DFT results

Sn₂Ca₆O [P3̄m1] by r²SCAN -> average volume per atom 26.4 Å3/atom